Formula; Space group; System; Theory; Remark; Result
alpha-Co; -; vacancy-mediated Ru diffusion on the Co sublattice, path: the lowest for long-range travel; RPBE; "a rival form or path lies close; this method missed its lab check"; "volume of migration, defined as +∂Em/∂p 1.9 Å³; strain derivative of the migration barrier for biaxial strain in the (001) plane (tensile positive) -26 meV/%; minimum strain derivative of the migration barrier over orientations, uniaxial stress along [100] (tensile strain positive) -38 meV/%; largest (most positive) strain coefficient of the migration energy among orientations, under uniaxial tension along [100] 50 meV/%"
vapor-phase SiCl2 insertion into a bond of ZrF4 producing Zr(SiCl2F)F3; -; -; r2SCAN-D4 on a saddle from the learned potential OrbMol-v2; "not checked against measurements; DFT didn't confirm this saddle"; electronic energy of the transition state for step 2 of 2 on the singlet pathway relative to the separated reactants -57.1 kJ/mol
isolated Cu adatom on single-layer MoS2; -; -; rev-vdW-DF2; the same calculation in r2SCAN+rVV10 missed its lab check on metal adatoms; adsorption energy referenced to the isolated gas-phase atom (negative if bound) -1.400 eV
reaction Mo(N(CH3)2)4* → Mo(CH3NCH2)(N(CH3)2)3* + H* on Mo(110); -; -; harmonic transition-state theory on RPBE//rev-vdW-DF2; -; "200 °C forward rate constant, log10(k/s⁻¹) 12.0; 300 °C forward rate constant, log10(k/s⁻¹) 12.1; 400 °C forward rate constant, log10(k/s⁻¹) 12.3; common logarithm of the rate constant of the back reaction in s⁻¹ per site, at 300 °C and unit coverages 0.9; log10 of the reactive sticking coefficient at 300 °C -5.9"
gaseous W(OMe)4; -; name: tetramethoxotungsten; ωB97X-D3(BJ); -; "Hirshfeld charge on W 0.49 e; lowest Hirshfeld charge on a single methoxo ligand -0.14 e; highest charge on one methoxido ligand from Hirshfeld population analysis -0.11 e"
wurtzite ZnO; P63mc; C_O center; DD-RSH-CAM; the host's gap may be too wide; "trap level Et − Ev (0/-) 3.36 eV; trap depth Ec − Et (0/-) 0.58 eV"
Si–Br bond cleavage in SiH3-Br by F⁻ in aqueous solution; -; 3 extra explicit H2O, [etchant] = 1 M, associative pathway; r2SCAN-D4/SMD//B3LYP-D4; "this method missed its lab check; no saddle was found, so a constrained structure stands in for it"; ΔG‡(TS2) with respect to the separated reactants for Si–Br bond scission at 25 °C -16.2 kJ/mol
the reaction NbF2* + H* → NbF* + HF* on Si-terminated NbSi2(10-12); -; -; RPBE//rev-vdW-DF2; "the surface itself rearranges; the saddle is only one stage's, and another may be higher; DFT didn't follow the whole path; the saddle is mainly another motion than the bond's breaking"; transition-state energy relative to the separately adsorbed reactants 1.14 eV
beta-Si3N4; P63/m; V_N center, charge +1, on the N site with 3 Si at 1.73 Å, atom: N with 3 Si at 1.72 to 1.75 Å, 2.8 Å from the defect; r2SCAN ΔSCF; such values missed their lab check; "N 1s core-level shift relative to the same site in the perfect crystal 0.60 eV; N 1s core-level shift with respect to the site-averaged pristine bulk value 0.70 eV; initial-state N 1s binding-energy shift with respect to the corresponding site in the pristine crystal 0.85 eV; core-hole screening component of the nitrogen 1s XPS chemical shift vs. the same crystallographic site in the defect-free crystal -0.25 eV"
bare a-HfO2; -; etch step CF3I(g) → CF3 (on 1 Hf and 1 O) + I (on 1 Hf) (CF3I breaking its C-I bond), cell area 1.19 nm²; r2SCAN+rVV10; one patch of a glass that a learned potential made; "ZPVE correction to the activation barrier from the adsorbed state -0.01 eV; zero-point energy correction to the transition-state energy, relative to the separated reactants 0.00 eV; zero-point vibrational energy correction to the adsorption energy before reaction 0.01 eV; ZPVE correction to ΔE_rxn (product relative to separated reactants) 0.07 eV"
aqueous conversion of [RuO(NH3)(H2O)4]²⁺ (octahedral, triplet) to [Ru(NH3)(OH)2(H2O)3]²⁺ (octahedral, singlet); -; atom balance closed with H2O(liq); LC-ωPBE-D3(BJ)/SMD//B3LYP-D4 with no outer waters; not checked against measurements; ΔG°(25 °C) 36.0 kJ/mol
hydrogenated amorphous silicon (a-Si:H) containing 10% hydrogen (H12Si108 supercell); -; reaction Si-Si + H2 → Si-H + H-Si of one molecule with one Si-Si bond, one typical bond, r = 2.36 Å, CN = 4 for the attacked Si and 4 for the leaving Si, all neighbors Si, leaving-atom angles to the bond 88°/102°/111°; r2SCAN+rVV10; "this method missed its lab check on reaction energies; a learned potential made the glass; other bonds change too; some cells of the glass have a lower form"; energy change on reaction, starting from the free gas and the gas-free glass (negative when favoured) 0.97 eV
amorphous-phase Na2Si2O5; -; reaction Na-O + H2O → Na-OH + H-O of one molecule with one Na-O bond, at one 2.2 Å bond picked for a low transition state and for a low product, with the attacked Na bonded to 3 O, and the leaving O to 1 Si and 2 Na at angles of 87° and 145° to the bond; transition-state theory on r2SCAN+rVV10; "not checked against measurements; a learned potential made the glass; other bonds change too; the search is unsure in glasses with a metal; rough, as the saddle's unstable mode wasn't resolved; the product is barely a minimum; no tunnelling or back reaction"; "common logarithm of the rate constant in s⁻¹ at T = 400 °C, given a molecule neighboring the bond 10.7; reaction rate per bond at 400 °C in equilibrium with a gas reservoir at 1 bar (log10 of the value in s⁻¹) 10.7; common logarithm of the rate constant in s⁻¹ at T = 900 °C, given a molecule neighboring the bond 11.6; reaction rate per bond at 900 °C in equilibrium with a gas reservoir at 1 bar (log10 of the value in s⁻¹) 9.2"
oxygen vacancy in W(110)/a-HfO2/W(110) stack; -; 3-fold Hf-coordinated site in a-HfO2, 7.4 Å from the electrode's outermost plane at interface 1, 8.8×10¹³ cm⁻²; r2SCAN; "one site in one model; only metastable here"; "equilibrium defect charge state at the electrode's Fermi level 2 e; defect-to-electrode electron transfer (Bader charge analysis) 0.70; shortest cross-vacancy Hf-Hf distance 3.38 Å"
gaseous YCl3; -; name: yttrium trichloride; ωB97M-V//ωB97X-D3(BJ); not checked against measurements; "VIE 11.57 eV; adiabatic ionization energy 10.60 eV; vertical electron affinity EA_v 1.32 eV; electron affinity (adiabatic) 1.45 eV; E(neutral) − E(anion) at the anion's equilibrium geometry 1.61 eV"
SiHBr3 adsorbed on the Si-terminated (10-11) surface of hexagonal MoSi2; -; -; rev-vdW-DF2; -; "ΔZPE_ads 0.02 eV; q_Bader(ads) -0.02 e; ΔΦ (after minus before adsorption) at one adsorbate per 1.07 nm² -0.36 eV; highest harmonic wavenumber of the adsorbate 2210 1/cm"
wurtzite Al0.83Sc0.17N with Ga on 33.3% of the cation sites; -; stress-free, one quasi-random Al24Ga16Sc8N48 cell, uniform polarization reversal through the layered hexagonal structure; r2SCAN; "the same calculation in r2SCAN+rVV10 missed its lab check; real films switch at far lower fields"; "Ec,int from the path's maximum slope, forward direction 29.2 MV/cm; Ec (intrinsic, max. path slope, backward) 28.7 MV/cm"
InGaZnO4; P2/m; interstitial Ga, with its cations ordered, net spin 1 μB at charge +2 and 0 μB at charge +1, in a metastable form at charge +1; r2SCAN; "one charge is never the lowest (negative U); the same atoms are lower as another defect; this method missed its lab check"; "trap level Et − Ev (2+/+) 1.75 eV; trap depth Ec − Et (2+/+) 0.04 eV"
dissociation of adsorbed NH2 into adsorbed NH and H on Ni(111); -; -; r2SCAN+rVV10//rev-vdW-DF2; the same calculation in rev-vdW-DF2 missed its lab check; forward activation barrier from the adsorbed reactant 0.80 eV
MoO(NH2)Cl4 on Mo/N-terminated β-Mo2N(001); -; -; rev-vdW-DF2; some starts fell apart, so it may be short-lived; "N–H bond distance in the adsorbate 1.03 Å; Mo–O bond distance in the adsorbate 2.14 Å"
gaseous AsCl2(NCO); -; name: dichloro(isocyanato)arsine; binary-encounter-Bethe (BEB) theory on Hartree-Fock orbitals with an ωB97M-V threshold; not checked against measurements; "kiz (Maxwellian, Te = 2 eV) 1.6e-16 m³/s; kiz (Maxwellian, Te = 3 eV) 1.7e-15 m³/s; kiz (Maxwellian, Te = 5 eV) 1.3e-14 m³/s; kiz (Maxwellian, Te = 10 eV) 7.9e-14 m³/s"
amorphous In-Ga-Zn oxide (In:Ga:Zn = 3:1:2); -; "O atom (bonded to 2 In and 1 Zn; 2.92 Å from the defect) at an O vacancy (charge +2; the missing O was bonded to 1 In, 1 Ga and 2 Zn; nearest metals Zn at 2.6 Å, Zn at 2.9 Å, Ga at 3.1 Å, In at 3.1 Å and In at 3.4 Å)"; r2SCAN; "not checked against measurements; a learned potential made the glass; includes a lasting rearrangement of the glass; without the cell's charged background, about 0.2 eV higher per unit of positive charge; with the core hole its sign may differ"; "initial-state O 1s core-level shift (CLS) from the mean O binding energy in the defect-free film 0.02 eV; initial-state chemical shift of the O 1s XPS binding energy from the same atom's defect-free value -0.02 eV"
the gas-phase dissociative electron attachment e⁻ + SiI(NMe2) → SiI⁻ + NMe2; -; -; B2GP-PLYP-D3(BJ)//ωB97X-D3(BJ); not checked against measurements; reaction threshold energy from thermochemistry at 0 K 2.49 eV
amorphous WO3 with an OH density of 4.1 nm⁻², as a model of native W oxide; -; "MoO2Cl2 adsorbed on a full inhibitor layer of (dimethylamino)trimethylsilane (bound by SiMe3(NMe2) + H* → SiC3H9* + C2H7N; 2.7 per nm²), less one molecule per cell,, supercell area of 1.46 nm²"; optB88-vdW//r2SCAN+rVV10; "not checked against measurements; one patch of a glass that a learned potential made"; non-dissociative adsorption energy (negative if bound) -0.82 eV